r2SCAN+rVV10 gives P2Te4O13 in P21/c a mean Bader charge (P) of 3.86 e, a mean Bader charge (Te) of 2.53 e and a mean Bader charge (O) of -1.37 e.
DFT-r2SCAN gives orthorhombic WCo2Ir in Cmcm a volume of 12.6 Å³/atom.